DFT results

amorphous Si3N4 with surface densities of 4.3 NH2 and 4.3 NH per nm², MoCl5 adsorbed on a full inhibitor layer of acetylacetone (enol) (bound by Hacac + NH2* → C5H7O2* + NH3; 3.4 per nm²), less one molecule per cell,, 1.16 nm² supercell; optB88-vdW//r²SCAN+rVV10 (remark: not checked against measurements; one patch of a glass that a learned potential made; the slab has a lower form); adsorption energy for molecular (undissociated) adsorption, negative if favourable: -1.60 eV
bare W(110), MoOF4 adsorbed on a full inhibitor layer of aniline (bound by aniline → C6H6N* + ½ H2; 2.0 per nm²), less one molecule per cell,, 1.48 nm² cell; rev-vdW-DF2//r²SCAN+rVV10 (remark: not checked against measurements); adsorption energy for molecular (undissociated) adsorption, negative if favourable: -4.12 eV
F-terminated TiN(111) (a full F monolayer on the sites of the next N layer), butanethiol adsorbed, 0.93 nm² supercell; optB88-vdW//r²SCAN+rVV10 (remark: not checked against measurements); adsorption energy for molecular (undissociated) adsorption, negative if favourable: -0.57 eV
amorphous SiO2 with 4.1 OH/nm², MoCl5 adsorbed on a full inhibitor layer of butanoic acid (bound by nPrCOOH + OH* → C4H7O2* + H2O; 3.4 per nm²), less one molecule per cell,, 1.45 nm² supercell; optB88-vdW//r²SCAN+rVV10 (remark: not checked against measurements; one patch of a glass that a learned potential made; the slab has a lower form); adsorption energy for molecular (undissociated) adsorption, negative if favourable: -1.33 eV